{"formula": "trigonal Co₃Fe₂Ge", "sg": "P3̄m1", "xc": "r2SCAN+DMFT at 600 K with a fixed double counting", "resistivity's change with a tenth of the assumed scattering rate [%]": 6, "paramagnet's power factor at 600 K by DMFT [μW/(cm K²)]": 4.3, "paramagnet's electronic thermal conductivity at 600 K by DMFT [W/(m K)]": 10.3}
{"formula": "CoRu4Si", "sg": "P4/mmm", "xc": "r2SCAN+DMFT at 600 K with a fixed double counting", "resistivity's change with a tenth of the assumed scattering rate [%]": 70}
{"formula": "orthorhombic Os₃Co", "sg": "Pmmm", "xc": "r2SCAN+DMFT at 600 K with a fixed double counting", "resistivity's change with a tenth of the assumed scattering rate [%]": 77}
{"formula": "Bi2Ru2O7", "sg": "Fd-3m", "xc": "r2SCAN+DMFT at 600 K", "resistivity's change with a tenth of the assumed scattering rate [%]": 27, "paramagnet's electronic thermal conductivity at 600 K by DMFT [W/(m K)]": 7.5}
{"formula": "Fe21Al2B6", "sg": "Fm-3m", "xc": "r2SCAN+DMFT at 600 K with a fixed double counting", "resistivity's change with a tenth of the assumed scattering rate [%]": 7, "paramagnet's power factor at 600 K by DMFT [μW/(cm K²)]": 0.0, "paramagnet's electronic thermal conductivity at 600 K by DMFT [W/(m K)]": 15.7}
{"formula": "cubic GaNi₂Mg₃", "sg": "Fd3̄m", "xc": "r2SCAN+DMFT at 600 K with a fixed double counting", "resistivity's change with a tenth of the assumed scattering rate [%]": 87}
{"formula": "tetragonal RhRu₈", "sg": "I4/mmm", "xc": "r2SCAN+DMFT at 600 K with a fixed double counting", "resistivity's change with a tenth of the assumed scattering rate [%]": 85}
{"formula": "cubic Fe₇Si", "sg": "Fm3̄m", "xc": "r2SCAN+DMFT at 600 K with a fixed double counting", "resistivity's change with a tenth of the assumed scattering rate [%]": 19, "paramagnet's power factor at 600 K by DMFT [μW/(cm K²)]": 0.1, "electrons' thermal conductivity at 600 K by DMFT [W/(m K)]": 24.6}